{"formula": "Nb at the Σ9 symmetric tilt boundary with GB plane (114) and tilt axis [1-10] in bcc Mo", "case": "substituting for Mo 2.6 Å from the boundary plane, one solute atom per 0.84 nm²", "xc": "DFT (r2SCAN)", "remark": "this method missed its lab check", "ΔE_seg (bulk Mo substitutional reference, negative = exothermic segregation) [eV]": 0.03}
{"formula": "reaction 7/2 RhSi(s) + [RhCl(PF3)2]2(g) → 7/3 Rh2P(s) + 5/6 RhP2(s) + 1/2 SiCl4(g) + 3 SiF4(g)", "xc": "RPBE//rev-vdW-DF2", "remark": "this method missed its lab check, putting depositions too far uphill", "ZPE-uncorrected reaction energy (electronic energies only) [eV]": -10.00, "Gibbs reaction energy at 200 °C, all gases at 1 bar each [eV]": -11.65, "Gibbs reaction energy at 300 °C, all gases at 1 bar each [eV]": -11.95, "Gibbs reaction energy at 400 °C, all gases at 1 bar each [eV]": -12.25}
{"formula": "chlorine at the coincidence-lattice interface of molybdenum (110) with the nitrogen-terminated (111) face of TiN", "case": "substituting on the most compressed Mo site, one solute atom per 0.98 nm², matched at 14:13 surface cells, rotated by 0.8°, TiN strained by 0.2% and -2.7%", "xc": "DFT (r2SCAN)", "remark": "not checked against measurements; an idealized interface, with no sites tried inside the TiN", "ΔE_seg (bulk Mo substitutional reference, negative = exothermic segregation) [eV]": -0.92}
{"formula": "gaseous Sc(OOH)Cl2", "xc": "ωB97X-D3(BJ)", "μ [D]": 2.75}
{"formula": "B-tantala", "sg": "C2/c", "case": "Pb at the Ta position", "xc": "hybrid DFT (HSE06)", "remark": "spin-orbit coupling matters here, and is left out; the carriers may be the host's own; a charge may not be stable; the host's gap is unsure; not checked against measurements", "(+/0) defect level above the top of the valence band [eV]": 0.68, "(+/0) defect level below the bottom of the conduction band [eV]": 4.08}
{"formula": "reaction Ru(CH3C(CH)C(CH2)CH3)(CO)3* → Ru(CO)3* + CH3C(CH)C(CH2)CH3* on Ru/Si-terminated CsCl-type RuSi(110)", "xc": "RPBE//rev-vdW-DF2", "remark": "the barrier may be too low, as DFT didn't follow the whole path", "ETS − EIS, with the adsorbed reactant as initial state [eV]": 0.23}
{"formula": "underdense amorphous InGaZnO4 of density 5.53 g/cm³", "case": "O atom (bonded to 1 In and 3 Zn; 2.90 Å from the defect) at interstitial H (charge -1; as H on metal; nearest metals In at 2.0 Å, In at 2.0 Å, Zn at 2.4 Å, Zn at 2.9 Å and In at 3.1 Å)", "xc": "LAK on r2SCAN geometries", "remark": "such values missed their lab check; a learned potential made the glass; usually not the lowest form at this charge", "nuclear quadrupole coupling constant C_Q of ¹⁷O [MHz]": 2.47}
{"formula": "model native oxide of W: a-WO3, 4.1 OH nm⁻²", "case": "reaction O-H* + Ru(EtCp)2 → O-Ru(EtCp)* + EtCpH (Ru(EtCp)2 = bis(ethylcyclopentadienyl)ruthenium), 1.46 nm² cell, gas at 10 Pa", "xc": "transition-state theory on r2SCAN+rVV10", "remark": "not checked against measurements; one patch of a glass that a learned potential made", "Arrhenius activation energy for product desorption into the gas phase at 250 °C [eV]": 1.21, "log10 of the prefactor of desorption of the gaseous product in s⁻¹ at 250 °C": 19.6, "log10(k_des/s⁻¹) of the gaseous product at 250 °C": 7.9}